Computed values

CoFe₃B₄ in Pm, P(B) defect (site 3 of 4), 25% P doping by r²SCAN → N(E) within ~0.4 eV of EF 0.597 states/eV per atom, spin polarisation near the Fermi level -28.96 %, net spin magnetisation per cell 4.75 μB, largest on-site spin moment 1.834 μB
VTaN₂ in Cm, C(N) defect (site 2 of 6), 16.7% C doping by WC → N(E) within ~0.4 eV of EF 0.187 states/eV per atom